Computed values

compound  symmetry  theory  volume in a learned potential, at its own relaxed structure [Å³ per atom]  formation energy in a learned potential, at its own relaxed structures [eV per atom]  energy above rivals in a learned potential, at its own relaxed structures [meV per atom]
Ba3CoO3I2  P-6m2  the learned potential PET-OMATPES, at its own relaxed structure and not DFT's  26.92  -2.312  6
Ba3Zr2O9  #12  the learned potential PET-MAD, at its own relaxed structure and not DFT's  15.44  -2.945  90
Ta5MoTe4  C2/m  the learned potential PET-MAD, at its own relaxed structure and not DFT's  23.09  -0.272  65
RuReO4  C2/m  the learned potential PET-MAD, at its own relaxed structure and not DFT's  10.61  -1.443  25
RbZrCl3  #166  the learned potential PET-MAD, at its own relaxed structure and not DFT's  27.33  -1.904  181
Ca3U2O9  #15  the learned potential PET-OMATPES, at its own relaxed structure and not DFT's  15.24  -3.362  106
UOs2P2  #139  the learned potential PET-OMATPES, at its own relaxed structure and not DFT's  15.87  -0.663  48
TiRuP2  #11  the learned potential PET-MAD, at its own relaxed structure and not DFT's  14.71  -0.905  108
Y2MnN  #63  the learned potential PET-OMATPES, at its own relaxed structure and not DFT's  19.69  -0.915  108
UO3H3Cl  #160  the learned potential PET-OMATPES, at its own relaxed structure and not DFT's  11.62  -1.898  69
LiFeCoAs2  #59  the learned potential PET-OMATPES, at its own relaxed structure and not DFT's  15.81  -0.265  141
Y3NCl6  P-1  the learned potential PET-MAD, at its own relaxed structure and not DFT's  27.38  -2.460  76
Cs3CuCoO4  P21/m  the learned potential PET-OMATPES, at its own relaxed structure and not DFT's  22.79  -1.244  52
Na2PtP  P63/mmc  the learned potential PET-MAD, at its own relaxed structure and not DFT's  21.05  -0.548  84
ThMnRh4  #187  the learned potential PET-OMATPES, at its own relaxed structure and not DFT's  17.23  -0.540  111
NiOsSi  P-62m  the learned potential PET-OMATPES, at its own relaxed structure and not DFT's  11.98  -0.332  54